low-density a-InGaZnO4 model with ρ = 4.75 g·cm⁻³, O atom (bonded to 1 In, 1 Ga and 1 Zn; 3.38 Å from the defect) at interstitial H (charge +1; as a hydroxyl; nearest metals Ga at 2.4 Å, In at 2.6 Å, Zn at 2.8 Å, Ga at 3.2 Å and Zn at 3.3 Å) | HSE06 on r2SCAN geometries (remark: such values missed their lab check; a learned potential made the glass) | oxygen-17 quadrupolar coupling C_Q 5.43 MHz
amorphous In-Ga oxide (In:Ga = 1:2), O atom (bonded to 1 In and 2 Ga at 1.87 to 2.16 Å), defect-free, quenched sample 1 | r2SCAN with semicore states (remark: such values missed their lab check; a learned potential made the glass) | oxygen-17 quadrupolar coupling C_Q 2.90 MHz
amorphous In-Ga-Zn oxide (In:Ga:Zn = 1:2:1), O atom (bonded to 2 In and 2 Zn; 3.56 Å from the defect) at an O vacancy holding one H (charge +1; as H on metal; the missing O was bonded to 1 In, 1 Ga and 1 Zn; nearest metals Ga at 1.7 Å, Zn at 1.9 Å, In at 2.9 Å, Zn at 3.5 Å and Ga at 3.5 Å) | HSE06 on r2SCAN geometries (remark: such values missed their lab check; a learned potential made the glass; includes a lasting rearrangement of the glass) | oxygen-17 quadrupolar coupling C_Q 1.45 MHz
amorphous In-Ga-Zn oxide (In:Ga:Zn = 2:1:1), O atom (bonded to 2 In and 1 Ga; 3.20 Å from the defect) at interstitial H (charge +1; as a hydroxyl; nearest metals In at 2.6 Å, Ga at 2.6 Å, In at 2.6 Å, Ga at 2.6 Å and In at 2.9 Å) | HSE06 on r2SCAN geometries (remark: such values missed their lab check; a learned potential made the glass; includes a lasting rearrangement of the glass) | oxygen-17 quadrupolar coupling C_Q 5.63 MHz
a-InGaZnO (In:Ga:Zn = 2:1:2), O atom (bonded to 2 In and 1 Zn; 2.79 Å from the defect) at an O vacancy holding one H (charge -1; as H on metal; the missing O was bonded to 1 In, 1 Ga and 1 Zn; nearest metals Ga at 1.9 Å, Zn at 1.9 Å, In at 2.2 Å, In at 3.5 Å and Ga at 3.5 Å) | HSE06 on r2SCAN geometries (remark: such values missed their lab check; a learned potential made the glass; it may ionize in a larger cell; metals trap two of the electrons, and in HSE06 such forms are almost never as stable as charge +1) | oxygen-17 quadrupolar coupling C_Q 5.11 MHz
a-InGaO (In:Ga = 2:1), O atom (bonded to 4 In at 2.10 to 2.34 Å), defect-free, quenched sample 1 | LAK on r2SCAN geometries (remark: such values missed their lab check; a learned potential made the glass) | oxygen-17 quadrupolar coupling C_Q -1.89 MHz
a-InGaZnO (In:Ga:Zn = 4:2:3), O atom (bonded to 2 Ga and 1 Zn at 1.83 to 1.96 Å), defect-free, quenched sample 2 | r2SCAN with semicore states (remark: such values missed their lab check; a learned potential made the glass) | oxygen-17 quadrupolar coupling C_Q 5.69 MHz
amorphous In-Ga-Zn oxide (In:Ga:Zn = 2:1:3), O atom (of a hydroxyl; neighbours Zn at 2.23 Å (which has 4 O), Zn at 2.28 Å (5 O), In at 2.35 Å (6 O), In at 2.44 Å (6 O); H at 0.974 Å; 0.97 Å from the defect) at interstitial H (charge -1; as a hydroxyl; nearest metals Zn at 2.5 Å, Zn at 2.6 Å, In at 2.7 Å, In at 2.9 Å and Zn at 2.9 Å) | r2SCAN (remark: such values missed their lab check; a learned potential made the glass; it may ionize in a larger cell; metals trap two of the electrons, and in HSE06 such forms are almost never as stable as charge +1) | oxygen-17 quadrupolar coupling C_Q -6.73 MHz | EFG tensor asymmetry 0.21